| crystal | space group | system | functional | remark | 295 K Hall concentration (unsigned, from the mean Hall coefficient) [×10²² cm⁻³] | Hall mobility at 295 K normalized to a 1 nm mean free path [cm²/(V s)] |
|---|---|---|---|---|---|---|
| CoTe2 | P-3m1 | r2SCAN structure | LAK + Boltzmann transport with a constant mean free path | the same calculation in r2SCAN missed its lab check; without dispersion, so weakly bound layers or chains may lie too far apart; so anisotropic that a polycrystal's value can lie far from the mean | 1.93 | 2.01 |
| potassium-intercalated graphite (KC8) | - | r2SCAN-optimized geometry with lattice parameters a < b < c | PBEsol + Boltzmann transport with a constant mean free path | the same calculation in r2SCAN missed its lab check; so anisotropic that a polycrystal's value can lie far from the mean | 1.08 | 2.96 |